{"formula": "Na2UO4", "sg": "Pbam", "case": "+4.5% shear strain between [010] and [100]", "xc": "r²SCAN", "hole effective mass (harmonic mean over directions) [m₀]": 3.345, "strain energy [meV/atom]": 2.617, "shear component of the stress tensor [GPa]": 1.347}
{"formula": "FeSi2", "sg": "Fm-3m", "case": "+1.5% biaxial strain in the (111) plane, other dimensions held", "xc": "LDA", "D(E) averaged from about 0.2 eV below to about 0.2 eV above E_F [states/eV per atom]": 0.884, "average Fermi velocity [10⁵ m/s]": 4.000}